Calculated properties

We ran r²SCAN on r²SCAN+rVV10 geometries on a Zn atom (bonded to 3 O of the surface) of the adsorbed product of the step O-H* + O-ZnEt* → (O)2Zn* + C2H6 (earlier: ZnEt2 binds at O-H and loses Et as C2H6) on hydroxylated α-Al2O3(0001) slab carrying 15.3 bridging OH groups per square nanometer of surface (areal coverage of 0.73 per square nanometer) (remark: the product may have lower forms) and found that its Bader charge on Zn in the ground state is 1.25 e, its Bader charge of Zn with the core hole (hole charge included) is 1.87 e and its Bader electrons gained by the adsorbate upon core-hole creation (overestimates the charge transfer) is 0.38.

We ran DFT (r2SCAN) on a N substitutional on S (N_{S}) in zinc blende ZnS (charge -1, atom: Zn with 1 N at 1.95 Å and 3 S at 2.42 Å, 2.0 Å from the defect) and found that its ground-state Bader charge of Zn is 0.99 e and its Δq_Bader(Zn) relative to the pristine bulk is 0.04 e.

When Zr-site Zn in amorphous ZrB2 (averaged over sites) is calculated with DFT (r2SCAN) (remark: a learned potential made the glass), the Zn Bader charge is 0.28 e, the Bader atomic volume of Zn is 13.7 Å3, the magnetic moment of Zn is 0 Bohr magnetons and the shortest interatomic distance from Zn is 2.24 Å.

We ran r²SCAN on r²SCAN+rVV10 geometries on a surface Zn atom (bonded to 2 O and F, and to 2 F of the adsorbate; 2.5 Å below the adsorbate-free surface's top heavy atom) beside reacted NF3 (split into NO (with O from the slab, with no bond to the surface) and 3 × F (on Zn)) on fluorinated wurtzite ZnO(10-10) slab, 11.9 F per nm² (areal coverage of 0.75 per square nanometer) (remark: the surface is metastable, as it has a lower form; other products may be lower) and found that its Bader charge on Zn in the ground state is 1.39 e and its Bader charge of Zn with the core hole (hole charge included) is 1.99 e.

We ran DFT (r2SCAN) on a defect pair of an In substitutional on Zn and a Se vacancy (In_{Zn}–V_{Se}) in zinc blende ZnSe in F-43m, #216 (defect charge of +1) and found that its 2-atom average of the Zn net atomic charge (Bader) at 3.1 Å from the defect center is 0.74 e, its q_Bader(Zn) for one atom 3.2 Å from the defect center is 0.75 e, its 3-atom average of the Se net atomic charge (Bader) at 3.3 Å from the defect center is -0.82 e, its 6-atom average of the Se net atomic charge (Bader) at 4.1 Å from the defect center is -0.79 e and its 3-atom average of the Se net atomic charge (Bader) at 4.6 Å from the defect center is -0.79 e.